First-principles data

Crystal	Symmetry	System	Method	Result
Li15Mg3N7	P3m1	-	r²SCAN	density 2.00 g/cm³; energy above competing phases 15 meV/atom; cohesive energy 3.04 eV/atom
RhBO$_3$	P$\bar{6}$2c	-	r²SCAN	density 5.62 g/cm³; energy above competing phases 75 meV/atom; cohesive energy 5.71 eV/atom
RbSbOF$_4$	P4/m	-	r2SCAN+rVV10	density 4.23 g/cm³; cohesive energy 4.03 eV/atom
PdGeSb	P2$_1$/c	-	r²SCAN	density 8.13 g/cm³; energy above competing phases 34 meV/atom; cohesive energy 3.79 eV/atom; states at Fermi level 0.12 per eV per atom
Hg$_8$ZnTe$_9$	C2	-	r2SCAN+rVV10	density 8.53 g/cm³; cohesive energy 1.83 eV/atom
Mg3Pd4P	P4/nmm	-	r²SCAN	density 6.97 g/cm³; energy above competing phases 135 meV/atom; cohesive energy 3.68 eV/atom; states at Fermi level 0.44 per eV per atom
OsRh$_2$Ir$_2$Pt	P4mm	-	r²SCAN	density 19.02 g/cm³; energy above competing phases 28 meV/atom; cohesive energy 6.50 eV/atom; states at Fermi level 1.12 per eV per atom
Bi$_2$CrVO$_8$	I$\bar{4}$	-	r2SCAN+U	density 7.09 g/cm³; energy above competing phases 32 meV/atom; states at Fermi level 0.02 per eV per atom
YPtPb	F$\bar{4}$3m	-	GGA-PBEsol	density 11.06 g/cm³; states at Fermi level 1.04 per eV per atom
Zr$_4$Si$_4$As$_2$SeS	Amm2	-	r²SCAN	density 5.70 g/cm³; energy above competing phases 147 meV/atom; cohesive energy 5.33 eV/atom; states at Fermi level 0.29 per eV per atom
Tl2SiO5	Pnnm	-	r²SCAN	density 6.87 g/cm³; energy above competing phases 93 meV/atom; cohesive energy 4.41 eV/atom
Tl2Zn3S4	Ibam	-	r²SCAN	density 5.89 g/cm³; energy above competing phases 66 meV/atom; cohesive energy 2.99 eV/atom
Zn$_3$Be$_8$GaTe$_{12}$	P1	spin polarization neglected	r2SCANh	density 5.26 g/cm³
Rh$_3$PdIn$_4$	Im$\bar{3}$m	-	r2SCAN+rVV10	density 11.01 g/cm³; energy above competing phases 18 meV/atom; cohesive energy 4.59 eV/atom; states at Fermi level 0.63 per eV per atom
Sr$_2$CoMnSi$_2$O$_{10}$	P2$_1$	-	r²SCAN	density 4.52 g/cm³; energy above competing phases 102 meV/atom; cohesive energy 5.61 eV/atom
Cr2RhPt2	I4/mmm	-	r²SCAN	density 14.00 g/cm³; energy above competing phases 60 meV/atom; cohesive energy 5.08 eV/atom; states at Fermi level 0.55 per eV per atom
Mn$_2$InSbO$_6$	P1	-	r2SCAN+U	density 5.89 g/cm³; energy above competing phases -18 meV/atom
Na$_2$Pd$_2$Sb	Cmce	-	r2SCAN+rVV10	density 5.67 g/cm³; energy above competing phases 119 meV/atom; cohesive energy 3.15 eV/atom; states at Fermi level 0.37 per eV per atom
FeAlB	Cmcm	-	r²SCAN	density 5.16 g/cm³; cohesive energy 5.00 eV/atom; states at Fermi level 0.229 per eV per atom
Li$_4$CaW$_3$O$_{12}$	P2/c	-	GGA-PBEsol	density 6.23 g/cm³; energy above competing phases 19 meV/atom
sodium ditungstate	Pmma	-	r²SCAN	density 6.35 g/cm³; energy above competing phases 313 meV/atom; cohesive energy 5.48 eV/atom; states at Fermi level 0.34 per eV per atom
Lu$_3$AlO$_6$	Cmc2$_1$	-	r²SCAN	density 8.75 g/cm³; energy above competing phases 30 meV/atom; cohesive energy 7.07 eV/atom
Zn$_{24}$S$_{23}$	Cm	-	r²SCAN	density 4.18 g/cm³; energy above competing phases 43 meV/atom; cohesive energy 3.11 eV/atom
In$_2$SeS	R3m	-	r2SCAN+rVV10	density 5.07 g/cm³; energy above competing phases 13 meV/atom; cohesive energy 3.44 eV/atom